{"formula": "Ru(EtCp)2 adsorbed on bare Ru(0001)", "case": "coverage 0.99 per nm², intact", "xc": "r2SCAN+rVV10", "remark": "at best metastable, as a reacted form is lower in r2SCAN+rVV10", "surface distortion energy [eV]": 0.08, "adsorbate distortion energy [eV]": 0.58, "interaction energy of adsorbate and substrate frozen in their adsorbed geometries [eV]": -2.32, "E_c^nl contribution to E_ads [eV]": -1.06}
{"formula": "N2O on hydroxyl-covered monoclinic HfO2 (-111) with μ1-OH, bridging OH and H2O densities of 2.3, 2.3 and 2.3 nm⁻², respectively", "case": "coverage 0.76 per nm², intact", "xc": "r2SCAN+rVV10", "surface distortion energy [eV]": 0.06, "adsorbate distortion energy [eV]": 0.01, "interaction energy of adsorbate and substrate frozen in their adsorbed geometries [eV]": -0.59, "E_c^nl contribution to E_ads [eV]": -0.20, "adsorption-induced change in zero-point energy [eV]": 0.02, "ω_max of the adsorbate (harmonic) [cm-1]": 2359}